formula & symmetry & method & average bond length from Sr to its 5 closest atoms [angstrom] \\
\hline
SrBiO3 & C2/m, monoclinic & HSE & 2.576 \\